Computed values

compound	system	functional	remark	result
neutral S atom interacting with a neutral Co atom in vacuum	lowest-energy state found, zero impact parameter, as a function of c.m. collision energy	scalar-relativistic MP2	not checked against measurements; less sure, as one determinant describes the pair poorly	distance of closest approach (at 3000 eV) 0.3152 Å
neutral Al atom interacting with a neutral Ar atom in vacuum	lowest-energy state found, zero impact parameter, as a function of c.m. collision energy	scalar-relativistic r2SCAN	not checked against measurements	distance of closest approach (at 1000 eV) 0.420 Å; distance of closest approach (at 3000 eV) 0.2545 Å